Computed values

r2SCAN predicts that a (001) slab of HfPd₇P₂ (I4/mmm) has a meta-GGA (r2SCAN) adsorption energy for *O of 0.044 eV, a r²SCAN adsorption energy of OOH of 3.41 eV and a difference in adsorption energy (O minus OOH) at the r2SCAN level of -3.36 eV.
r2SCAN predicts that a (121) slab of YMoO₃ (Pnma) has a meta-GGA (r2SCAN) adsorption energy for *O of -2.19 eV.